ZnSnO2 [P4mm]; r²SCAN; computed smallest direct gap: 2.042 eV
AlB3As4 [#187]; r2SCAN+rVV10; computed smallest direct gap: 0.234 eV
HgZn3S2Se2 [#38], (010) biaxial strain, ε = -1%; PBE0@PBE; computed smallest direct gap: 2.606 eV
Mg3ZnO4 [#221]; GW (G₀W₀@PBE); computed smallest direct gap: 5.509 eV
LiBiBr4 [#12]; GW (G₀W₀@PBE); computed smallest direct gap: 3.920 eV
BAs (boron monoarsenide) [#216], in the unit cell of BP; GW (G₀W₀@PBE); computed smallest direct gap: 4.359 eV [experiment: unstrained BAs (F-43m): smallest direct gap 4.12 eV (298 K, ellipsometry)]
CdInAlO4 [#74]; optB86b-vdW; computed smallest direct gap: 1.419 eV
InGaS2 [#164], (0001) biaxial strain, ε = +1.5%; GGA-PBE; computed smallest direct gap: 0.714 eV
CdI2-type magnesium diiodide [#164], (0001) biaxial strain, ε = +0.8%; HSE03; computed smallest direct gap: 4.375 eV
SnSi3CGe3 [#8], (001) biaxial strain, ε = +3%; B3PW91; computed smallest direct gap: 0.954 eV
Pb4Sn3Te7 [C2/m]; GGA-PBE; computed smallest direct gap: 0.369 eV
Al2PSb [#156], [11-20] axis strained uniaxially by -1%; GW (G₀W₀@PBE); computed smallest direct gap: 0.989 eV
PbAs2Nb2O9 [#139]; GGA-PBE; computed smallest direct gap: 1.380 eV
KLi2AuO2 [I4mm], +1.5% uniaxial strain along [110], other dimensions held; PBEsol+D3(BJ); computed smallest direct gap: 3.104 eV
Ba2ZrPbO6 [I4/m]; HSE06@PBE; computed smallest direct gap: 3.916 eV
La4N2S3 [Pnnm]; vdW-DF-cx; computed smallest direct gap: 1.639 eV
Hf2ZrTiO8 [#111]; GGA-PBEsol; computed smallest direct gap: 3.451 eV
PbSnO2 [R3m]; HSE06@PBE; computed smallest direct gap: 1.924 eV
HfZrSi2O8 [#47], in the unit cell of HfZrGe2O8; HSEsol; computed smallest direct gap: 3.014 eV
WMoSe3Te [#156], (0001) biaxial strain, ε = -3.6%; LDA; computed smallest direct gap: 1.064 eV
Ca2Zn3O5 [#71]; GGA-PBE; computed smallest direct gap: 1.414 eV
GaAl2P3 [#156]; GW (G₀W₀@PBE); computed smallest direct gap: 3.057 eV
GaScN2 [#156], in the unit cell of GaAlN2; GW (G₀W₀@PBE); computed smallest direct gap: 4.434 eV
In2ClI [Amm2], +0.75% uniaxial strain along [010]; HSE06@PBE; computed smallest direct gap: 1.673 eV